Ti2SiBiTe2 (#115) | BEEF-vdW | bulk modulus 76 GPa
Ir2FeIn (#225), in the MgFeIr2 lattice | PBEsol | bulk modulus 338 GPa
Nb3Se4 (#176) | GFN1-xTB (tight binding) | bulk modulus 43 GPa
Ca3Ni7SiGe (R-3m), R-3m order with 100% unlike pairs | PET-OMat-S (machine-learned potential) | bulk modulus 96 GPa
Ga2Ag3Ni3 (#47) | MACE-MPA-0 (machine-learned potential) | bulk modulus 120 GPa
HgCd4SSe4 (R3m) | Stillinger-Weber (force field) | bulk modulus 55 GPa
Ca2CoPdZn (Imm2) | PET-OMat-S (machine-learned potential) | bulk modulus 61 GPa
Ni5Ge (#65) | PET-OMat-S (machine-learned potential) | bulk modulus 190 GPa
Ru3V5 (#123) | PET-OMAD-S (machine-learned potential) | bulk modulus 237 GPa
Co4RuMo (#216) | PET-OMat-S (machine-learned potential) | bulk modulus 150 GPa
AlB2NSb2 (#156) | PBEsol | bulk modulus 109 GPa
CrRaS2 (#129) | LDA | bulk modulus 61 GPa
Pd9Cr2Mg (#139) | PET-OMat-S (machine-learned potential) (remark: not the ground state) | bulk modulus 106 GPa
Nb2MnIr2NiAl2 (P-4m2) | PBEsol | bulk modulus 235 GPa
Ti3Co4Rh (R-3m) | PET-OMat-S (machine-learned potential) | bulk modulus 181 GPa
CoTi7 (#229) | PET-OMat-S (machine-learned potential) | bulk modulus 109 GPa
CoCuCl3I (#1) | SevenNet-l3i5 (machine-learned potential) | bulk modulus 5 GPa
AlPtTcTi (#216) | vdW-DF2 | bulk modulus 181 GPa
MgSc2SiO6 (P-6m2) | SevenNet-0 (machine-learned potential) | bulk modulus 159 GPa
Ba3SnO5 (P-43m), on the lattice of Ba3GeO5 | HSE06 | bulk modulus 98 GPa
Sc4CSeS2 (Cccm) | PET-OMAD-S (machine-learned potential) | bulk modulus 105 GPa
Zr3B2 (P4/mbm) | PET-OMat-S (machine-learned potential) | bulk modulus 136 GPa
HgCdMg2Se4 (#121) | PBEsol | bulk modulus 50 GPa
ZnSb2Te (#160) | r²SCAN+D3(BJ) | bulk modulus 35 GPa
Ga3In5As8 (#25), Pmm2 site ordering, fraction of unlike pairs = 38% | SevenNet-l3i5 (machine-learned potential) | bulk modulus 51 GPa
Cd3MgSr2 (#8) | PBEsol | bulk modulus 34 GPa
hcp Ar (P63/mmc) | vdW-DF3-opt2 | bulk modulus 4 GPa [observed: Ar (fcc, Fm-3m): bulk modulus = 2.7 GPa]
NiMoTi2 (#123), in the Ti2MoPd lattice | PBEsol | bulk modulus 131 GPa
V2TaSi6 (#21) | MACE-MPA-0 (machine-learned potential) | bulk modulus 214 GPa
AlCuTe2 (#160) | MACE-MPA-0 (machine-learned potential) | bulk modulus 47 GPa
CsHg2GaTe4 (I222) | PET-OMat-S (machine-learned potential) | bulk modulus 9 GPa
La2AgAuGa4 (Amm2) | PBEsol | bulk modulus 85 GPa